First-principles data

An O atom (bonded to 1 In, 2 Ga and 1 Zn; 3.89 Å from the defect) at interstitial H (charge -1; as a hydroxyl; nearest metals In at 2.6 Å, In at 2.7 Å, Zn at 2.8 Å, Ga at 2.8 Å and Zn at 3.2 Å) in a-InGaZnO (In:Ga:Zn = 2:1:1) was studied in r²SCAN (remark: such values missed their lab check; a learned potential made the glass; it may ionize in a larger cell; metals trap two of the electrons, and in HSE06 such forms are almost never as stable as charge +1), where its ¹⁷O quadrupolar coupling constant C_Q equals -3.17 MHz and its asymmetry parameter of the nuclear quadrupole interaction equals 0.82.